Simulation summary

GaAl5AsP5 (#25) was studied in PBE, where its low-frequency dielectric constant equals 11.